Computed values

## AcRhF6 (R-3), temperature: 300
DFT (r2SCAN) results
maximum directional lattice thermal conductivity at room temperature from the Boltzmann transport equation with r2SCAN: 4.12 W/(m·K)
minimum over directions of the r2SCAN lattice thermal conductivity (LTC) at room temperature: 2.90 W/(m·K)
r2SCAN anisotropy ratio (max/min) of the lattice thermal conductivity κ_L at room temperature: 1.4
direction-averaged phonon thermal conductivity of the isotopically pure crystal at room temperature from the Boltzmann transport equation with r2SCAN: 3.30 W/(m·K)
mean fractional phonon linewidth ⟨Γ/ω⟩ at room temperature from r²SCAN: 2.3 %
wave-like tunneling fraction of the lattice thermal conductivity at room temperature from the Boltzmann transport equation with r2SCAN: 8 %